Computed values

We ran scalar-relativistic PBE0 on a two-atom system of uncharged Li and Mg in free space (energies in the center-of-mass system, collision at zero impact parameter, lowest state found) (remark: not checked against measurements) and found that its minimum interatomic separation R_min in a collision at 1 eV is 2.063 angstrom, its minimum interatomic separation R_min in a collision at 3 eV is 1.654 angstrom, its minimum interatomic separation R_min in a collision at 10 eV is 1.154 angstrom, its minimum interatomic separation R_min in a collision at 30 eV is 0.827 angstrom, its minimum interatomic separation R_min in a collision at 100 eV is 0.569 angstrom and its minimum interatomic separation R_min in a collision at 300 eV is 0.3554 angstrom.
When a two-atom system of uncharged Cl and Pd in free space (energies in the center-of-mass system, collision at zero impact parameter, lowest state found) is calculated with scalar-relativistic r2SCAN (remark: not checked against measurements), the minimum interatomic separation R_min in a collision at 1 eV is 1.692 angstrom, the minimum interatomic separation R_min in a collision at 3 eV is 1.619 angstrom, the minimum interatomic separation R_min in a collision at 10 eV is 1.465 angstrom, the minimum interatomic separation R_min in a collision at 30 eV is 1.262 angstrom, the minimum interatomic separation R_min in a collision at 100 eV is 1.011 angstrom and the minimum interatomic separation R_min in a collision at 300 eV is 0.795 angstrom.
When a two-atom system of uncharged B and V in free space (energies in the center-of-mass system, collision at zero impact parameter, lowest state found) is calculated with scalar-relativistic Hartree-Fock (remark: not checked against measurements), the minimum interatomic separation R_min in a collision at 3000 eV is 0.1854 angstrom.
When a two-atom system of uncharged Cr and Ge in free space (energies in the center-of-mass system, collision at zero impact parameter, lowest state found) is calculated with scalar-relativistic r2SCAN (remark: not checked against measurements), the minimum interatomic separation R_min in a collision at 1000 eV is 0.535 angstrom and the minimum interatomic separation R_min in a collision at 3000 eV is 0.3778 angstrom.
When a two-atom system of uncharged P and Zn in free space (energies in the center-of-mass system, collision at zero impact parameter, lowest state found) is calculated with scalar-relativistic ωB97M-V (remark: not checked against measurements), the minimum interatomic separation R_min in a collision at 1000 eV is 0.4774 angstrom and the minimum interatomic separation R_min in a collision at 3000 eV is 0.3189 angstrom.
When an isolated pair of neutral Li and Ti atoms (lowest electronic state found, head-on collision, by centre-of-mass energy) is calculated with scalar-relativistic ωB97M-V (remark: not checked against measurements), the minimum interatomic separation R_min in a collision at 1000 eV is 0.2536 angstrom and the minimum interatomic separation R_min in a collision at 3000 eV is 0.1385 angstrom.
When a two-atom system of uncharged Mg and Hf in free space (energies in the center-of-mass system, collision at zero impact parameter, lowest state found) is calculated with scalar-relativistic ωB97M-V (remark: not checked against measurements), the minimum interatomic separation R_min in a collision at 300 eV is 0.756 angstrom, the minimum interatomic separation R_min in a collision at 1000 eV is 0.536 angstrom and the minimum interatomic separation R_min in a collision at 3000 eV is 0.3694 angstrom.
When a two-atom system of uncharged Sb and Ta in free space (energies in the center-of-mass system, collision at zero impact parameter, lowest state found) is calculated with scalar-relativistic r2SCAN (remark: not checked against measurements; lacks spin-orbit coupling, which matters here), the minimum interatomic separation R_min in a collision at 1 eV is 1.995 angstrom, the minimum interatomic separation R_min in a collision at 3 eV is 1.921 angstrom, the minimum interatomic separation R_min in a collision at 10 eV is 1.763 angstrom, the minimum interatomic separation R_min in a collision at 30 eV is 1.537 angstrom and the minimum interatomic separation R_min in a collision at 100 eV is 1.249 angstrom.
We ran scalar-relativistic CCSD(T) on a two-atom system of uncharged Mn and Ta in free space (energies in the center-of-mass system, collision at zero impact parameter, lowest state found) (remark: not checked against measurements; lacks spin-orbit coupling, which matters here) and found that its minimum interatomic separation R_min in a collision at 3 eV is 1.530 angstrom.
When a two-atom system of uncharged Mg and Tl in free space (energies in the center-of-mass system, collision at zero impact parameter, lowest state found) is calculated with scalar-relativistic PBE0 (remark: not checked against measurements), the minimum interatomic separation R_min in a collision at 1000 eV is 0.563 angstrom and the minimum interatomic separation R_min in a collision at 3000 eV is 0.3897 angstrom.
We ran scalar-relativistic CCSD(T) on an isolated pair of neutral Na and Ba atoms (lowest electronic state found, head-on collision, by centre-of-mass energy) (remark: not checked against measurements) and found that its minimum interatomic separation R_min in a collision at 10 eV is 1.754 angstrom, its minimum interatomic separation R_min in a collision at 30 eV is 1.393 angstrom, its minimum interatomic separation R_min in a collision at 100 eV is 1.024 angstrom, its minimum interatomic separation R_min in a collision at 300 eV is 0.771 angstrom, its minimum interatomic separation R_min in a collision at 1000 eV is 0.527 angstrom and its minimum interatomic separation R_min in a collision at 3000 eV is 0.3521 angstrom.
When a two-atom system of uncharged Sb and Tl in free space (energies in the center-of-mass system, collision at zero impact parameter, lowest state found) is calculated with scalar-relativistic MP2 (remark: not checked against measurements; lacks spin-orbit coupling, which matters here), the minimum interatomic separation R_min in a collision at 1 eV is 2.157 angstrom, the minimum interatomic separation R_min in a collision at 3 eV is 2.015 angstrom, the minimum interatomic separation R_min in a collision at 10 eV is 1.797 angstrom, the minimum interatomic separation R_min in a collision at 30 eV is 1.559 angstrom and the minimum interatomic separation R_min in a collision at 100 eV is 1.284 angstrom.
We ran scalar-relativistic CCSD(T) on an isolated pair of neutral Os and Bi atoms (lowest electronic state found, head-on collision, by centre-of-mass energy) (remark: not checked against measurements) and found that its minimum interatomic separation R_min in a collision at 300 eV is 1.054 angstrom.
When a two-atom system of uncharged Si and Pb in free space (energies in the center-of-mass system, collision at zero impact parameter, lowest state found) is calculated with scalar-relativistic Hartree-Fock (remark: not checked against measurements), the minimum interatomic separation R_min in a collision at 300 eV is 0.838 angstrom, the minimum interatomic separation R_min in a collision at 1000 eV is 0.593 angstrom and the minimum interatomic separation R_min in a collision at 3000 eV is 0.4117 angstrom.
We ran scalar-relativistic PBE0 on a two-atom system of uncharged H and Ti in free space (energies in the center-of-mass system, collision at zero impact parameter, lowest state found) (remark: not checked against measurements) and found that its minimum interatomic separation R_min in a collision at 1 eV is 1.161 angstrom, its minimum interatomic separation R_min in a collision at 3 eV is 1.064 angstrom, its minimum interatomic separation R_min in a collision at 10 eV is 0.864 angstrom, its minimum interatomic separation R_min in a collision at 30 eV is 0.647 angstrom, its minimum interatomic separation R_min in a collision at 100 eV is 0.4377 angstrom and its minimum interatomic separation R_min in a collision at 300 eV is 0.2784 angstrom.
We ran scalar-relativistic ωB97M-V on a two-atom system of uncharged N and Fe in free space (energies in the center-of-mass system, collision at zero impact parameter, lowest state found) (remark: not checked against measurements) and found that its minimum interatomic separation R_min in a collision at 1000 eV is 0.3562 angstrom and its minimum interatomic separation R_min in a collision at 3000 eV is 0.2212 angstrom.
When a two-atom system of uncharged Se and Ir in free space (energies in the center-of-mass system, collision at zero impact parameter, lowest state found) is calculated with scalar-relativistic ωB97M-V (remark: not checked against measurements; lacks spin-orbit coupling, which matters here), the minimum interatomic separation R_min in a collision at 1 eV is 1.750 angstrom, the minimum interatomic separation R_min in a collision at 3 eV is 1.691 angstrom, the minimum interatomic separation R_min in a collision at 10 eV is 1.563 angstrom, the minimum interatomic separation R_min in a collision at 30 eV is 1.387 angstrom and the minimum interatomic separation R_min in a collision at 100 eV is 1.151 angstrom.
When a two-atom system of uncharged He and N in free space (energies in the center-of-mass system, collision at zero impact parameter, lowest state found) is calculated with scalar-relativistic PBE0 (remark: not checked against measurements), the minimum interatomic separation R_min in a collision at 1000 eV is 0.1141 angstrom and the minimum interatomic separation R_min in a collision at 3000 eV is 0.0506 angstrom.
When a two-atom system of uncharged Al and Zr in free space (energies in the center-of-mass system, collision at zero impact parameter, lowest state found) is calculated with scalar-relativistic CCSD(T) (remark: not checked against measurements; less sure, as one determinant describes the pair poorly), the minimum interatomic separation R_min in a collision at 1 eV is 1.984 angstrom, the minimum interatomic separation R_min in a collision at 3 eV is 1.828 angstrom and the minimum interatomic separation R_min in a collision at 10 eV is 1.574 angstrom.
We ran scalar-relativistic r2SCAN on a two-atom system of uncharged K and Y in free space (energies in the center-of-mass system, collision at zero impact parameter, lowest state found) (remark: not checked against measurements) and found that its minimum interatomic separation R_min in a collision at 1000 eV is 0.553 angstrom and its minimum interatomic separation R_min in a collision at 3000 eV is 0.3793 angstrom.
When a two-atom system of uncharged Kr and Os in free space (energies in the center-of-mass system, collision at zero impact parameter, lowest state found) is calculated with scalar-relativistic r2SCAN (remark: not checked against measurements), the minimum interatomic separation R_min in a collision at 300 eV is 0.938 angstrom, the minimum interatomic separation R_min in a collision at 1000 eV is 0.692 angstrom and the minimum interatomic separation R_min in a collision at 3000 eV is 0.510 angstrom.
We ran scalar-relativistic CCSD(T) on a two-atom system of uncharged Ge and Au in free space (energies in the center-of-mass system, collision at zero impact parameter, lowest state found) (remark: not checked against measurements) and found that its minimum interatomic separation R_min in a collision at 1 eV is 1.823 angstrom, its minimum interatomic separation R_min in a collision at 3 eV is 1.746 angstrom, its minimum interatomic separation R_min in a collision at 10 eV is 1.595 angstrom, its minimum interatomic separation R_min in a collision at 30 eV is 1.399 angstrom, its minimum interatomic separation R_min in a collision at 100 eV is 1.153 angstrom and its minimum interatomic separation R_min in a collision at 300 eV is 0.919 angstrom.
We ran scalar-relativistic LDA on an isolated pair of neutral He and Sr atoms (lowest electronic state found, head-on collision, by centre-of-mass energy) (remark: not checked against measurements) and found that its minimum interatomic separation R_min in a collision at 1 eV is 1.919 angstrom, its minimum interatomic separation R_min in a collision at 3 eV is 1.581 angstrom, its minimum interatomic separation R_min in a collision at 10 eV is 1.248 angstrom, its minimum interatomic separation R_min in a collision at 30 eV is 0.941 angstrom, its minimum interatomic separation R_min in a collision at 100 eV is 0.645 angstrom and its minimum interatomic separation R_min in a collision at 300 eV is 0.435 angstrom.
When an isolated pair of neutral Be and B atoms (lowest electronic state found, head-on collision, by centre-of-mass energy) is calculated with scalar-relativistic CCSD(T) (remark: not checked against measurements), the minimum interatomic separation R_min in a collision at 1000 eV is 0.1447 angstrom and the minimum interatomic separation R_min in a collision at 3000 eV is 0.0666 angstrom.
We ran scalar-relativistic LDA on a two-atom system of uncharged Ba and Hf in free space (energies in the center-of-mass system, collision at zero impact parameter, lowest state found) (remark: not checked against measurements; lacks spin-orbit coupling, which matters here) and found that its minimum interatomic separation R_min in a collision at 1 eV is 2.137 angstrom, its minimum interatomic separation R_min in a collision at 3 eV is 2.021 angstrom, its minimum interatomic separation R_min in a collision at 10 eV is 1.810 angstrom, its minimum interatomic separation R_min in a collision at 30 eV is 1.558 angstrom, its minimum interatomic separation R_min in a collision at 100 eV is 1.264 angstrom and its minimum interatomic separation R_min in a collision at 300 eV is 1.001 angstrom.
We ran scalar-relativistic Hartree-Fock on a two-atom system of uncharged K and Ge in free space (energies in the center-of-mass system, collision at zero impact parameter, lowest state found) (remark: not checked against measurements) and found that its minimum interatomic separation R_min in a collision at 1 eV is 2.299 angstrom, its minimum interatomic separation R_min in a collision at 3 eV is 2.084 angstrom, its minimum interatomic separation R_min in a collision at 10 eV is 1.680 angstrom, its minimum interatomic separation R_min in a collision at 30 eV is 1.344 angstrom, its minimum interatomic separation R_min in a collision at 100 eV is 1.024 angstrom and its minimum interatomic separation R_min in a collision at 300 eV is 0.748 angstrom.
We ran scalar-relativistic LDA on an isolated pair of neutral Se and Xe atoms (lowest electronic state found, head-on collision, by centre-of-mass energy) (remark: not checked against measurements) and found that its minimum interatomic separation R_min in a collision at 1000 eV is 0.679 angstrom and its minimum interatomic separation R_min in a collision at 3000 eV is 0.4773 angstrom.
We ran scalar-relativistic MP2 on a two-atom system of uncharged H and Sb in free space (energies in the center-of-mass system, collision at zero impact parameter, lowest state found) (remark: not checked against measurements) and found that its minimum interatomic separation R_min in a collision at 1 eV is 1.232 angstrom, its minimum interatomic separation R_min in a collision at 3 eV is 1.150 angstrom, its minimum interatomic separation R_min in a collision at 10 eV is 0.986 angstrom, its minimum interatomic separation R_min in a collision at 30 eV is 0.777 angstrom, its minimum interatomic separation R_min in a collision at 100 eV is 0.534 angstrom and its minimum interatomic separation R_min in a collision at 300 eV is 0.3573 angstrom.
We ran scalar-relativistic CCSD(T) on a two-atom system of uncharged H and K in free space (energies in the center-of-mass system, collision at zero impact parameter, lowest state found) (remark: not checked against measurements) and found that its minimum interatomic separation R_min in a collision at 1 eV is 1.419 angstrom, its minimum interatomic separation R_min in a collision at 3 eV is 1.258 angstrom, its minimum interatomic separation R_min in a collision at 10 eV is 0.960 angstrom, its minimum interatomic separation R_min in a collision at 30 eV is 0.676 angstrom, its minimum interatomic separation R_min in a collision at 100 eV is 0.443 angstrom and its minimum interatomic separation R_min in a collision at 1000 eV is 0.1303 angstrom.
We ran scalar-relativistic PBE0 on an isolated pair of neutral P and Cu atoms (lowest electronic state found, head-on collision, by centre-of-mass energy) (remark: not checked against measurements) and found that its minimum interatomic separation R_min in a collision at 1000 eV is 0.4702 angstrom and its minimum interatomic separation R_min in a collision at 3000 eV is 0.3153 angstrom.
When a two-atom system of uncharged As and Pb in free space (energies in the center-of-mass system, collision at zero impact parameter, lowest state found) is calculated with scalar-relativistic r2SCAN (remark: not checked against measurements), the minimum interatomic separation R_min in a collision at 300 eV is 0.944 angstrom, the minimum interatomic separation R_min in a collision at 1000 eV is 0.700 angstrom and the minimum interatomic separation R_min in a collision at 3000 eV is 0.512 angstrom.
We ran scalar-relativistic ωB97M-V on an isolated pair of neutral Te and Hg atoms (lowest electronic state found, head-on collision, by centre-of-mass energy) (remark: not checked against measurements) and found that its minimum interatomic separation R_min in a collision at 1 eV is 2.200 angstrom, its minimum interatomic separation R_min in a collision at 3 eV is 2.038 angstrom, its minimum interatomic separation R_min in a collision at 10 eV is 1.807 angstrom, its minimum interatomic separation R_min in a collision at 30 eV is 1.564 angstrom, its minimum interatomic separation R_min in a collision at 100 eV is 1.285 angstrom and its minimum interatomic separation R_min in a collision at 300 eV is 1.037 angstrom.